Calculated properties

formula; symmetry; case; method; remark; ΔE_sub [eV]
Y2Te5; P2_1/m; point defect Se_Te (site 4 of 5), substitution level 1/20; SevenNet-0 (machine-learned potential); doubtful: it includes the strain energy of another functional's geometry; -0.38
Zr2Rh; I4/mcm; Pd substituting for Rh, 1 in 8; PBEsol; -; 0.20
SnSi3; R3; As substituting for Sn (site 3 of 3), 1 in 6; PET-MAD-S 1.6 (machine-learned potential); -; -0.01
Hf3Zr2S3Se7; P3m1; point defect Br_S (site 3 of 3), substitution level 1/9; SevenNet-l3i5+D3(BJ) (machine-learned potential); -; -0.01
Ti2SiGe; Pmmm; In substituting for Si, 1 in 8; AM05; doubtful: it includes the strain energy of another functional's geometry; 1.27
NbWSSe3; P3m1; point defect I_S, substitution level 1/4; PET-OMAD-S (machine-learned potential); doubtful: it includes the strain energy of another functional's geometry; 1.52
2H-silicon carbide; -; point defect Ga_Si, substitution level 1/18; WC; doubtful: it includes the strain energy of another functional's geometry; 2.67
ScInAl2S6; R3; point defect Ga_Al (site 1 of 2), substitution level 1/8; PBEsol; -; 1.32
YAl3N4; C2/m; point defect Ga_Al (6-fold site), substitution level 1/12; PET-OMat-S (machine-learned potential); -; 2.18
HfTiTe4; P-3m1; point defect Nb_Hf, substitution level 1/4; PBE; doubtful: it includes the strain energy of another functional's geometry; 1.49
RbFe2As2; I4/mmm; K substituting for Rb, 1 in 5; PET-OMat-S (machine-learned potential); -; -0.06
Sr2TiRuO6; P4/mmm; point defect H_O (next to 2 Ru), substitution level 1/24; LDA; doubtful: it includes the strain energy of another functional's geometry; 3.61
HfTiS4; P3m1; vanadium-for-titanium substitution, substitution level 1/4; r2SCAN+D3(BJ); -; 1.83
Ga3Al3As5Sb; P3m1; point defect Si_As (site 3 of 5), substitution level 1/15; PBEsol; doubtful: it includes the strain energy of another functional's geometry; 1.19
Zr4CdSnC2; P-6m2; point defect Bi_Sn, substitution level 1/4; PET-OMat-S (machine-learned potential); -; 0.61
TiSnS2Se2; P3m1; point defect Sb_Ti, substitution level 1/4; r2SCAN+D3(BJ); -; 3.46
rhombohedral KNbO3; R3m; Sr substituting for K, 1 in 7; PBE; doubtful: it includes the strain energy of another functional's geometry; -2.15
Ti2P; P31m; point defect Se_P (site 2 of 2), substitution level 1/9; PBE; doubtful: it includes the strain energy of another functional's geometry; 1.01
InGaO3; R32; point defect Zn_In, substitution level 1/8; PET-OMat-S+D3(BJ) (machine-learned potential); -; 1.47
ScNi2; Fd-3m; Hf substituting for Sc, 1 in 8; r2SCAN; -; 0.12
WMoSe4; -; point defect P_Se (next to 2 Mo and 1 W) in a sheet, substitution level 1/24; WC; doubtful: it includes the strain energy of another functional's geometry; 1.44
zinc-blende aluminum arsenide; F-43m; point defect Si_As, substitution level 1/27; MACE-MPA-0+D3(BJ) (machine-learned potential); -; 1.75
GaAlAs2; P3m1; point defect Sn_Al, -0.8% biaxial strain in the (0001) plane, 1/9 doping; WC; doubtful: it includes the strain energy of another functional's geometry; 1.88
SiGe; Iba2; point defect As_Ge, substitution level 1/16; PBE; -; 0.12